First-principles data

PET-OMat-S (machine-learned potential) predicts that Ag$_{12}$Sn$_3$Sb in Pmm2 has an enthalpy of formation of 0.0 eV per atom.
PBE+D3(BJ) predicts that Cu2AsBr in P3m1 has an enthalpy of formation of 0.0 eV per atom.
DFT (PBEsol) predicts that GaAs in P6$_3$/mmc has an enthalpy of formation of 0.0 eV per atom. When GaAs (zincblende, F-43m) is measured, the formation enthalpy is -74 kJ/mol.
AM05 gives PbHgSeTe in R3m an enthalpy of formation of -0.3 eV per atom.
DFT (PBE) predicts that PdNiSi$_2$ in Pmc2$_1$ has an enthalpy of formation of -0.5 eV per atom.
PET-MAD-S 1.6 (machine-learned potential) gives Pd4Al3Sn in R3 an enthalpy of formation of -0.8 eV per atom.
DFT (PBEsol) gives SiWO5 in I4mm an enthalpy of formation of -2.2 eV per atom.
DFT-LDA predicts that ZrPtSe$_4$ in P2$_1$/m has an enthalpy of formation of -0.8 eV per atom.